When a (110) slab of Cu2GaAlSe2S2 (#5) (Se-terminated, with Al beneath and, on the other side, Cu-terminated, with S, Cu, Se and Ga beneath) is calculated with r2SCAN, the surface energy γ̄ (mean of top and bottom surfaces) is 0.57 J/m2 and the isotropic part of the mean tensile surface stress is -0.2 N/m. We ran r2SCAN on a (101) slab of ScRh4In3 (#139) (Rh-terminated, with In, Rh, In, Rh and Sc beneath and, on the other side, In-terminated, with Rh and Sc beneath) and found that its surface energy γ̄ (mean of top and bottom surfaces) is 1.70 J/m2 and its isotropic part of the mean tensile surface stress is 1.8 N/m.